Computed values

Formula, Symmetry, System, Theory, Remark, Result
Mn4Mg4Si3Ge, I4mm, +1% uniaxial strain along [110], HSE06, not the ground state, calculated band gap 0.00 eV
Pt2CuAl, I4/mmm, -, r2SCAN, -, phonon-limited resistivity at 300 K 4.2 μΩ cm
ZnBeSeTe, R3m, -, r2SCAN, -, lowest optical phonon at the zone centre (negative if imaginary) 64.78 cm⁻¹; mean lattice thermal conductivity at 300 K 20.64 W/(m K); lattice thermal conductivity across the c axis at 300 K 21.92 W/(m K); mean lattice thermal conductivity at 300 K with a single isotope of each element 22.54 W/(m K)
Sc4ZnCdO8, F-43m, -, PET-OMAD-S (machine-learned potential), -, volume 12.3 Å³/atom